At the DFT-LDA level, a (0001)-oriented 4H-Ag surface (11.7 Å thick film) shows a density of states within about 0.2 eV of the Fermi level of 0.293 states/eV per atom.
At the r²SCAN level, monoclinic BCTi₂ [P2₁/m] shows a density of states within about 0.2 eV of the Fermi level of 0.397 states/eV per atom.
At the r²SCAN level, a (100)-oriented orthorhombic GeSiTi surface [Fdd2] (4.9 Å thick film) shows a density of states within about 0.2 eV of the Fermi level of 0.455 states/eV per atom.
According to GGA-PBE, a (100)-oriented orthorhombic Cu₃Sn surface [Pmmn] (6.5 Å thick film) has a density of states within about 0.2 eV of the Fermi level of 0.375 states/eV per atom.
At the GGA-PBE level, a (010)-oriented orthorhombic Mo₃NbW₂ surface [Cmm2] (6.8 Å thick film) shows a density of states within about 0.2 eV of the Fermi level of 0.908 states/eV per atom.
At the r²SCAN level, a (010)-oriented orthorhombic IrSiTa surface [Pnma] (7.6 Å thick film) shows a density of states within about 0.2 eV of the Fermi level of 0.582 states/eV per atom.
According to r2SCAN+rVV10, a (100)-oriented orthorhombic Ge₂NiPt surface [Pmn2₁] (5.4 Å thick film) has a density of states within about 0.2 eV of the Fermi level of 0.522 states/eV per atom.
According to r2SCAN+D3(BJ)+SOC, a (110)-oriented CsCl-type AlRu surface (10.6 Å thick film) has a density of states within about 0.2 eV of the Fermi level of 0.932 states/eV per atom.
According to GGA-PBEsol, a (010)-oriented orthorhombic O₄TiV surface [Cmmm] (13.1 Å thick film) has a density of states within about 0.2 eV of the Fermi level of 0.381 states/eV per atom, a spin polarisation near the Fermi level of 99.93 % and a largest spin moment on one atom of 1.053 μB.
According to DFT-LDA, monoclinic SSe₃SnTi [Cm] has a density of states within about 0.2 eV of the Fermi level of 0.327 states/eV per atom, a shear modulus (Hill average) of 19.09 GPa, a Young's modulus (Hill average) of 49.55 GPa and a Poisson's ratio (Hill average) of 0.298.
At the GGA-PBEsol level, a (112̄0)-oriented hexagonal Cr₂P₃W surface [P6̄m2] (6.2 Å thick film) (remark: doubtful) shows a density of states within about 0.2 eV of the Fermi level of 1.017 states/eV per atom.
According to GGA-PBEsol, the (10-10) surface of V2AlC MAX phase [P63/mmc] (10.0 Å film) has a density of states within about 0.2 eV of the Fermi level of 0.767 states/eV per atom.